## a-SiO2 with 4.1 surface OH sites per nm², band of the antisymmetric Si-O stretch of O bonded to two Si (the higher in wavenumber of 2 such; one mode per cell) at the reacting site after the step O-H* + O-SiCl3* → (O)2SiCl2* + HCl (earlier: SiCl4 binds at O-H and loses Cl as HCl), A_cell = 1.5 nm²
r²SCAN+rVV10 results
remark: not checked against measurements; one small patch, and a learned potential made the glass; the product may have lower forms
surface-normal component of the infrared intensity per cell: 290 km/mol

## amorphous InGaZnO4 with 6.9 OH per nm², reaction Ru(tmm)(CO)3 → Ru(tmm)(CO)2* + CO (Ru(tmm)(CO)3 = tricarbonyl(trimethylenemethane)ruthenium) at a full inhibitor layer of (dimethylamino)trimethylsilane (bound by SiMe3(NMe2) + H* → SiC3H9* + C2H7N; 3.4 per nm²), 1.16 nm² cell
HSE06-D3(BJ)//r²SCAN+rVV10 results
remark: not checked against measurements; a structure isn't fully relaxed; from a constrained structure, not a true saddle; one patch of a glass that a learned potential made; the slab has a lower form
apparent barrier (transition state vs. separated reactants): 3.34 eV
Ea from the adsorbed state: 3.80 eV
ΔETS, inhibited minus uninhibited surface, each at its best site: 2.62 eV

## aqueous cleavage of the Si-Si bond of Si(SiH3)(NH2)(OH)-SiH3 (a cluster model of silicon with nitrogen) by water, 3 additional explicit water molecules, pure water, associative mechanism
ωB97M-V/C-PCM//B3LYP-D4 results
remark: this method missed its lab check; the change with temperature is unreliable
per-bond log10 TST rate (rate in s⁻¹) in water alone at T = 80 °C: -0.1
per-bond log10 TST rate (rate in s⁻¹) in water alone at T = 160 °C: 0.6

## a-Al2O3 slab with 7.2 surface OH per nm², reaction O-H* + WCl5 → O-WCl4* + HCl, 1.11 nm² supercell, gas pressure 10 Pa
transition-state theory on r²SCAN+rVV10 results
remark: this method missed its lab check on sticking probabilities; a lower path may exist; includes a surface proton's move; one patch of a glass that a learned potential made; the adsorbed molecule has a nearly broken bond; the slab has a lower form; with estimated vibrations
activation energy for reaction out of the adsorbed state from the Arrhenius equation at 250 °C: 0.88 eV
log10 of the pre-exponential factor for the reaction from the adsorbed state in s⁻¹ at 250 °C: 13.7
log10 of the surface reaction rate constant relative to the adsorbed state, k in s⁻¹, T = 250 °C: 5.3

## wurtzite GaN with Lu on 8.33% of the cation sites, (0001) film at +1% biaxial strain, one quasi-random Ga44Lu4N48 cell
r²SCAN+rVV10 results
volume per cation: 23.70 Å³
c/a: 1.589
average internal parameter u: 0.3818
(σxx + σyy)/2 with z along the plane normal, tensile positive: 3.8 GPa

## cubic tantalum (Im-3m), edge dislocation with Burgers vector along ⟨100⟩, ⟨100⟩(011) slip system, dislocation line along ⟨011⟩, dipole array with a core–core distance of 23 Å
r²SCAN on PBEsol geometries results
remark: not checked against measurements
E/L (core + elastic): 1.505 eV/Å

## gas-phase dissociative electron attachment e⁻ + SiCl2(NMe2)2 → SiCl2(NMe2) + NMe2⁻
r²SCAN-D4//ωB97X-D3(BJ) results
remark: not checked against measurements
Eth (thermochemical, 0 K): 3.39 eV

## hexagonal palladium silicide (P-62m), free-standing (11-20) nanofilm (thickness 0.32 nm), [0001] transport at 300 K, asymmetrically terminated film of 5 atomic planes, Pd outermost on top with the next Pd plane 0.44 Å below the cut
RPBE on rescaled r²SCAN geometries results
remark: not checked against measurements
conductance per unit width in the ballistic limit (Fermi energy shifted by -0.2 eV): 2.66 G₀/nm
conductance per unit width in the ballistic limit (Fermi energy shifted by -0.1 eV): 2.37 G₀/nm
conductance per unit width in the ballistic limit (Fermi energy shifted by +0.1 eV): 1.77 G₀/nm
conductance per unit width in the ballistic limit (Fermi energy shifted by +0.2 eV): 2.15 G₀/nm